DFT results

sulvanite Cu<sub>3</sub>NbSe<sub>4</sub> by r2SCAN -> cell volume per atom 23 Å³/atom
BaSb<sub>2</sub>S<sub>4</sub> [P2<sub>1</sub>/c, No. 14] by HSE06 -> calculated bandgap 2.2 eV